DFT results

Formula, Space group, Case, Theory, Remark, Surface energy per unit area [J/m2]
(101̄0)-oriented Sn₂Pd₆Si surface, "P6̄2m, no. 189", 18.0 Å thin film, hybrid DFT (HSE06), doubtful: it includes the strain energy of another functional's geometry, 1.33
(112̄0)-oriented SrBaNCl surface, "R3m, no. 160", 3.9 Å thin film, DFT (r2SCAN), -, 0.43